oxygen vacancy (V_O) close to the interface between amorphous HfO₂ and amorphous In₂O₃, 3.7 Å from interface 1 in a-In₂O₃, coordinated by 3 In
functional: HSE06
remark: one site in one model; a metastable level; the glass itself may hold the carrier; this method missed its lab check; includes rebonding
vertical charge transition level above the VBM of amorphous In₂O₃ (charge +1 → 0): 2.79 eV
energy gained by relaxing the defect in charge state 0 from the geometry of charge state +1: 1.12 eV
vertical charge transition level above the VBM of amorphous In₂O₃ (charge 0 → +1): 0.45 eV
energy gained by relaxing the defect in charge state +1 from the geometry of charge state 0: 1.23 eV
ΔQ between the relaxed geometries of charge states +1 and 0: 18.5 amu^½ Å